First-principles data

At the r2SCAN+rVV10 on rescaled PBEsol geometries level, the step along [01-1] (that of faces tilted towards (111)) on the (211) surface of Mo (space group Im-3m) (unreconstructed, one layer high, from the vicinal (433) surface with terraces 6.3 Å wide) (remark: this method missed its lab check; depends on the convention for the terraces' area, here their perpendicular projection) shows a ledge formation energy per edge repeat unit of 316 meV and a ledge energy per unit length of 71.0 meV/Å.
According to r2SCAN ΔSCF on r2SCAN+rVV10 geometries, an F atom (in F6Mo; bonded to Mo, and to Zn of the surface) of reacted MoF6 (turned into F6MoO (with O from the slab, on In and Zn)) on a-InGaZnO4 functionalized with OH at 6.9 groups/nm² (adsorbate coverage of 0.86 per nm²) (remark: not checked against measurements; one small patch, and a learned potential made the glass; the surface is metastable, as it has a lower form; other products may be lower) has a F 1s XPS chemical shift referenced to the F atom bonded to Mo in the free MoF6 molecule of -3.24 eV, an initial-state contribution to the F 1s core-level shift relative to F bonded to Mo in gas-phase MoF6 of -2.28 eV and a final-state relaxation contribution to the F 1s chemical shift from fluorine bonded to molybdenum in the free MoF6 molecule of -0.96 eV.
According to r2SCAN+rVV10, the removal of one surface atom as GeH(g) on initially bare Si0.5Ge0.5(100), with buckled dimers (p(2×2)), after adsorbing 6.5 HCl per nm² (A = 1.23 nm² per surface cell) (remark: not checked against measurements; a rebuilt layer, which a real surface needn't reach; an upper bound; one random arrangement of the alloy) has a ΔE_rem (minimum over sites found, any ligands supplied by the surface) of 4.79 eV.
At the RPBE//rev-vdW-DF2 level, AlH3(N(CH3)3)* → AlH3* + N(CH3)3* on Al/Co-terminated CoAl(110) (remark: this method puts whole depositions too far uphill) shows a reaction energy for separately adsorbed reactants and products of 0.38 eV.
At the r2SCAN ΔSCF on r2SCAN+rVV10 geometries level, an In atom (bonded to 3 Cl, and to O of the surface) of intact adsorbed InCl3 on a-SiO2 functionalized with OH at 4.1 groups/nm² (adsorbate coverage of 0.69 per nm²) (remark: its lab check passed, but had no case like this; one small patch, and a learned potential made the glass; the surface is metastable, as it has a lower form; its calibration, in a metal, may not carry over) shows an In 3d5/2 core ionization energy (relative to the vacuum level of the surface with no adsorbate, calibrated using one experimental peak) of 451.75 eV.
At the harmonic transition-state theory on RPBE//rev-vdW-DF2 level, the reaction HI* + O* → OH* + I* on Si-terminated PtSi(011) (axes b < a < c) (remark: the surface itself rearranges) shows a log10 of the forward rate constant in s⁻¹ at 200 °C, per site at unit coverages of 10.9, a log10 of the forward rate constant in s⁻¹ at 300 °C, per site at unit coverages of 11.0, a log10 of the forward rate constant in s⁻¹ at 400 °C, per site at unit coverages of 11.0 and a log10 kb (s⁻¹ per site, unit coverages) at 300 °C of -9.5.
At the B2GP-PLYP-D3(BJ)//ωB97X-D3(BJ) level, gaseous WF6 (name: tungsten hexafluoride) (remark: not checked against measurements) shows an ionization energy (adiabatic) of 13.80 eV, an electron affinity at the fixed neutral geometry of 2.47 eV, an EA (adiabatic) of 3.02 eV and a VDE of the anion of 3.51 eV.
At the ωB97M-V//ωB97X-D3(BJ) level, the gas-phase dissociative electron attachment e⁻ + CMe4 → tBu + CH3⁻ (parent molecule: neopentane) (remark: not checked against measurements) shows an Eth (thermochemical, 0 K) of 3.61 eV.